DFT results

Crystal & Symmetry & Functional & Result \\
\hline
AgBiVO₅ & C2/c & r2SCAN meta-GGA & ρ 6.18 g/cm^3 \\
La₄FeAu & C2/c & r2SCAN meta-GGA & average local spin moment of iron inside atom-centered spheres 2.33 μ_B \\
SrCa₆Zn₂ & C2/m & r2SCAN meta-GGA & n(Zn 3d) per atom summed over filled states 10; barycentre of the filled part of the Zn 3d band referenced to the Fermi energy -7.13 eV \\
Hf2ZrBi & P4/mmm & r2SCAN meta-GGA & density of states at the Fermi energy including spin-orbit interaction 0.95 per eV per atom \\
CaIn₄SnS₈ & R3m & r2SCAN+rVV10 & B_0 64 GPa \\
AgGaSnSe₄ & I4̄ & r2SCAN+rVV10 & average net Bader charge per Ag atom 0.30 e; average net Bader charge per Ga atom 1.06 e; average net Bader charge per Sn atom 1.26 e; average net Bader charge per Se atom -0.66 e \\
CaMg₈ & I4/mmm & r2SCAN meta-GGA & average net Bader charge per Ca atom 1.17 e; average net Bader charge per Mg atom -0.15 e \\
ScCu₂Au & Pmmn & r2SCAN meta-GGA & second-order elastic constant C11 206 GPa; second-order elastic constant C12 99.2 GPa; second-order elastic constant C13 75.6 GPa; second-order elastic constant C22 181 GPa; second-order elastic constant C23 105 GPa; second-order elastic constant C33 193 GPa \\